DFT results

Sc3AsSeS in Imm2 (-1% biaxial strain in the (001) plane) was studied in MS-B86bl, where its near-Fermi-level density of states (DOS, window half-width ≈ 0.2 eV) equals 0.441 states/eV per atom, its elastic strain energy equals 2.665 meV per atom and its average in-plane normal stress (+ tensile, − compressive) equals -1.794 GPa.